First-principles data

Q: What does r2SCAN give for KW7N12 (space group P-31m)?
A: The density is 9.45 g/cm³, the cohesive energy is 6.07 eV/atom and the states at Fermi level is 0.462 per eV per atom.

Task: estimate the r2SCAN+rVV10 result for InBS3 (space group R-3c).
Answer: density 3.78 g/cm³, energy above competing phases 61 meV/atom and cohesive energy 4.20 eV/atom

Task: estimate the r2SCAN result for NaSr6O6(O2) (space group P2_1/c, No. 14).
Answer: density 4.59 g/cm³, energy above competing phases 29 meV/atom and cohesive energy 4.84 eV/atom

Q: What does r2SCAN+D4 give for Sb2As2OSe2S3 (space group P2_1, No. 4)?
A: The density is 4.48 g/cm³ and the energy above competing phases is 35 meV/atom.

Task: estimate the r2SCAN result for Mo3NiB3 (space group Cmcm, No. 63).
Answer: density 8.78 g/cm³, energy above competing phases -3 meV/atom, cohesive energy 6.24 eV/atom and states at Fermi level 0.35 per eV per atom

Q: What does r2SCAN give for ScWN (space group P4/nmm)?
A: The density is 10.13 g/cm³, the energy above competing phases is 176 meV/atom, the cohesive energy is 6.87 eV/atom and the states at Fermi level is 0.28 per eV per atom.

Task: estimate the r2SCAN result for Ta8Au (space group I4/mmm) (no spin).
Answer: density 16.99 g/cm³, cohesive energy 7.46 eV/atom and states at Fermi level 0.688 per eV per atom

Q: What does PBEsol give for W3CoGa2C (space group Fd-3m, No. 227)?
A: The density is 14.41 g/cm³, the energy above competing phases is 72 meV/atom and the states at Fermi level is 0.62 per eV per atom.

Measurements on ScO(OH) (orthorhombic, Cmcm) find a density of 3020 kg/m³.
Q: What does r2SCAN+rVV10 give for alpha-ScO(OH)?
A: The density is 3.31 g/cm³, the energy above competing phases is -8 meV/atom and the cohesive energy is 5.93 eV/atom.

Task: estimate the r2SCAN result for Lu3YO6 (space group Ia-3, No. 206).
Answer: density 8.27 g/cm³, energy above competing phases 1 meV/atom and cohesive energy 7.23 eV/atom

As measured, CoPt (P4/mmm) has a density of 15.7 g/cm³ (permanent-magnet alloy, 76.7 wt% Pt).
Task: estimate the r2SCAN result for CoPt (space group P6_3/mmc, No. 194).
Answer: density 15.72 g/cm³, energy above competing phases 53 meV/atom, cohesive energy 5.29 eV/atom and states at Fermi level 0.72 per eV per atom

Q: What does r2SCAN give for CrRh2Ir4 (space group P-31m, No. 162)?
A: The density is 17.57 g/cm³, the energy above competing phases is 80 meV/atom, the cohesive energy is 6.20 eV/atom and the states at Fermi level is 1.00 per eV per atom.

Experiment gives NaPO3 (P21/c) a density of 2.5 g/cm³ (Kurrol's salt, monoclinic, single crystal, pycnometry or flotation).
Task: estimate the r2SCAN result for Kurrol's salt (NaPO3) (space group P2_1/c, No. 14).
Answer: density 2.64 g/cm³, energy above competing phases 7 meV/atom and cohesive energy 5.00 eV/atom

Task: estimate the r2SCAN+rVV10 result for LiGa4As3Se2 (space group I-4m2, No. 119).
Answer: density 4.90 g/cm³, energy above competing phases 10 meV/atom and cohesive energy 3.50 eV/atom

Task: estimate the r2SCAN result for Hf2Nb4Ge6Sb5Te (space group P4/nmm, No. 129).
Answer: density 8.69 g/cm³, energy above competing phases 2 meV/atom, cohesive energy 4.72 eV/atom and states at Fermi level 0.20 per eV per atom

Q: What does HSE06 give for Ba8Cr7ThF48 (space group R-3, No. 148)?
A: The density is 4.63 g/cm³ and the energy above competing phases is 23 meV/atom.

As measured, Al2Si2O7 (metakaolinite) has a density of 2.6 g/cm³ (298 K).
Task: estimate the r2SCAN result for Al2Si2O7 (space group P4_32_12, No. 96).
Answer: density 3.60 g/cm³ and cohesive energy 6.26 eV/atom

Task: estimate the r2SCAN result for Ca4Be3Au2N4 (space group Amm2, No. 38).
Answer: density 5.07 g/cm³, energy above competing phases 173 meV/atom, cohesive energy 4.45 eV/atom and states at Fermi level 0.20 per eV per atom

Task: estimate the r2SCAN result for Ca2LaRuO6 (space group Pc, No. 7).
Answer: density 5.22 g/cm³, energy above competing phases -18 meV/atom and cohesive energy 5.86 eV/atom

Task: estimate the r2SCAN result for GdNi7O12 (space group Im-3, No. 204).
Answer: density 6.87 g/cm³, cohesive energy 4.92 eV/atom and states at Fermi level 0.15 per eV per atom

Q: What does r2SCAN give for TiPt5Si (space group Cm, No. 8)?
A: The density is 16.34 g/cm³, the energy above competing phases is 207 meV/atom, the cohesive energy is 6.09 eV/atom and the states at Fermi level is 0.42 per eV per atom.

Task: estimate the r2SCAN result for LuGe7Te2 (space group P-3m1).
Answer: density 5.92 g/cm³, energy above competing phases 57 meV/atom, cohesive energy 3.94 eV/atom and states at Fermi level 0.08 per eV per atom

Task: estimate the r2SCAN result for Ca2As2O7 (space group C2, No. 5).
Answer: density 3.59 g/cm³, energy above competing phases 8 meV/atom and cohesive energy 4.98 eV/atom

Task: estimate the r2SCAN result for K4WTcSb2F24 (space group Pmmm).
Answer: density 3.52 g/cm³, energy above competing phases 22 meV/atom and cohesive energy 4.15 eV/atom

Q: What does r2SCAN give for YNiAl4 (space group Cmcm)?
A: The density is 4.15 g/cm³, the energy above competing phases is -3 meV/atom, the cohesive energy is 4.44 eV/atom and the states at Fermi level is 0.32 per eV per atom.

Task: estimate the r2SCAN+rVV10 result for Li2Cr2O7 (space group P-1, No. 2).
Answer: density 3.10 g/cm³, energy above competing phases 12 meV/atom and cohesive energy 4.78 eV/atom

Measurements on MgScO(BO3) (Pnma) find a density of 3.325 g/cm³ (warwickite, X-ray diffraction).
Task: estimate the r2SCAN result for MgScO(BO3) (space group Pnma, No. 62).
Answer: density 3.36 g/cm³, energy above competing phases -10 meV/atom and cohesive energy 6.53 eV/atom

Task: estimate the r2SCAN+U result for Sr3Fe2O6 (space group Cc).
Answer: density 4.84 g/cm³ and energy above competing phases 50 meV/atom

Q: What does r2SCAN give for CuSc3O6 (space group Ibca)?
A: The density is 4.26 g/cm³, the energy above competing phases is 101 meV/atom and the cohesive energy is 6.25 eV/atom.

Task: estimate the r2SCAN result for Hf3AlSi2 (space group Cmcm, No. 63).
Answer: density 9.74 g/cm³, energy above competing phases 25 meV/atom, cohesive energy 6.08 eV/atom and states at Fermi level 0.42 per eV per atom

Q: What does r2SCAN+U give for Cs3Ce(PO4)2 (space group P-3m1)?
A: The density is 4.63 g/cm³ and the energy above competing phases is -23 meV/atom.

Q: What does r2SCAN give for ZnIn2Ga4SnN8 (space group P-4, No. 81)?
A: The density is 6.48 g/cm³, the energy above competing phases is 55 meV/atom and the cohesive energy is 4.02 eV/atom.